r²SCAN+rVV10 run on orthorhombic Ca3Pt (space group Cmcm) finished: theoretical E_g^SOC = 0.00 eV
HSE06 hybrid DFT run on Zn0.75Cd0.25GeP2 (space group I-42d), random solid solution finished: theoretical E_g^SOC = 1.90 eV, theoretical smallest direct gap = 2.07 eV, theoretical band gap bowing parameter = 0.15 eV
HSE06 hybrid DFT run on CuRh0.5In0.5O2 (space group R-3m), random solid solution finished: theoretical E_g^SOC = 2.46 eV, theoretical band gap bowing parameter = 1.06 eV
HSE06 hybrid DFT run on GeS0.896Se0.104 (space group Pnma), random alloy finished: theoretical E_g^SOC = 1.64 eV, theoretical smallest direct gap = 1.66 eV, theoretical band gap bowing parameter = 0.09 eV
HSE06 hybrid DFT run on Lu2Ti1.8Sn0.2O7 (space group Fd-3m), random solid solution (remark: The cell didn't keep the structure that is given, since the atoms of one kind of site moved 0.20 Å together, so its values are those of a distorted form) finished: theoretical E_g^SOC = 4.56 eV, theoretical smallest direct gap = 4.66 eV
HSE06 hybrid DFT run on MoS0.222Se1.778 (space group P63/mmc), random solid solution finished: theoretical E_g^SOC = 1.39 eV, theoretical smallest direct gap = 1.84 eV, theoretical band gap bowing parameter = 0.00 eV
HSE06 hybrid DFT run on Ca0.9Ba0.1MoO4 (space group I41/a), random solid solution finished: theoretical E_g^SOC = 4.93 eV, theoretical band gap bowing parameter = 0.25 eV
r²SCAN+rVV10 run on trigonal Bi2Ni (space group P-3m1) finished: theoretical E_g^SOC = 0.00 eV